Compound; System; Theory; Remark; P_s = ΔP/2 along the c axis [μC cm⁻²]
Sc-doped polar orthorhombic (Pca2_1) ZrO₂ with Sc on 6.25% of cation sites, compensating vacancies on 1.56% and uncompensated vacancies on 3.12% of the O sites; stress-free, one quasi-random Zr30Sc2O61 cell, uniform polarization reversal with the polar and spacer layers swapping roles; r2SCAN+rVV10; not checked against measurements; 52.5